DFT results

## NaZnSiO4H (P2_12_12_1, no. 19)
r2SCAN meta-GGA results
remark: signs depend on the cell's orientation
piezo coefficient d14: 2.0 pC/N
piezo coefficient d25: 6.3 pC/N
piezo coefficient d36: 1.7 pC/N

## InCuSiS4 (I-4, no. 82)
r2SCAN meta-GGA results
remark: signs depend on the cell's orientation
piezo coefficient d14: 4.2 pC/N
piezo coefficient d15: 2.1 pC/N
piezo coefficient d31: 3.9 pC/N
piezo coefficient d36: 12.5 pC/N